[DFT-r2SCAN] Li3AlF6 (R3): crystal density = 2.93 g/cm3, E_hull (compound itself excluded from the hull) = -21 meV/atom, cohesion energy = 4.83 eV/atom
[DFT-HSE06] cubic AsCl3Sr3 (Pm-3m, #221): calculated direct gap Eg^dir = 2.42 eV